Simulation summary

[rev-vdW-DF2] MgZnGe2As4 in Pc (remark: doubtful: it includes the strain energy of another functional's geometry): formation energy referenced to the Pna21 phases of ZnGeAs2 and MgGeAs2 = 6.500 meV per atom